Simulation summary

| Formula | Symmetry | System | Theory | Remark | Result |
|---|---|---|---|---|---|
| m-HfO2 | - | Y dopant on a Hf site neighboring a H interstitial defect, charge 0, atom: Y with 7 O at 2.15 to 2.35 Å and 1 H at 2.71 Å, part of the defect | r2SCAN ΔSCF | such values missed their lab check, which had only other elements | ΔEB(Y 3d) relative to Y_Hf (q = -1) 0.44 eV; initial-state Y 3d binding-energy shift with respect to the Y_Hf defect with charge -1 0.42 eV; final-state contribution to the Y 3d core-level shift relative to Y on the Hf site in charge state -1 0.02 eV |
| cubic Y2O3 | Ia-3 | interstitial O, charge 0, atom: Y with 7 O at 2.25 to 2.43 Å, 2.4 Å from the defect | PBEsol ΔSCF on r2SCAN geometries | such values missed their lab check, which had only other elements | Y 3d BE shift referenced to the same crystallographic site in the pristine host 0.16 eV; Y 3d core-level binding energy shift relative to the average over Y sites in the perfect crystal 0.13 eV |